Task: estimate the DFT-PBEsol result for Mn₃Si (trimanganese silicide) (Fm-3m) (-3.6% strain applied along the [001] axis) (remark: doubtful).
Answer: calculated density 7.511 g/cc, average nearest-neighbor distance 2.403 Å, minimum distance from Si to its nearest neighbors 2.403 Å, maximum distance from Si to its first-shell neighbors 2.403 Å and avg. transverse strain εT 1.358 %
Experiment gives unstrained Mn3Si (cubic, Fm-3m) a density of 6.6 g/cm³ (theoretical density).

Q: What does DFT-HSE06 give for GaB3N3P (R3m)?
A: The ΔHf is -0.45 eV atom⁻¹.

Q: What does DFT-r2SCAN give for ReVP₂ (P-3m1)?
A: The unit-cell parameter a is 3.164 Å, the c is 6.227 Å, the calculated density is 9.196 g/cc, the average nearest-neighbor distance is 2.384 Å and the average nearest-neighbor distance around Re (CN = 6) is 2.435 Å.

Task: estimate the DFT-PBEsol result for Ca₂NBr (calcium nitride bromide) (R3m).
Answer: single-crystal elastic constant C33 118.4 GPa, single-crystal elastic constant C44 22.09 GPa, Hill-averaged Poisson ratio 0.259, longitudinal acoustic velocity (polycrystalline average) 5.356 km/s, transverse acoustic velocity vT in polycrystalline form 3.053 km/s and ΘD (elastic) 372.4 K